Compound & Space group & Theory & Bulk modulus B [GPa] \\
\hline
tetragonal Co$_{4}$Ge$_{10}$Ni & #139 & SevenNet-l3i5 (machine-learned potential) & 116 \\